Crystal, Case, Method, Remark, Energy of the heaped or upright form less the flat-lying form [eV]
titanium cluster (n = 4) on a bare TiN(100) substrate, unreacted with the surface, DFT-PBEsol, the same calculation in r2SCAN+rVV10 missed its lab check, 2.69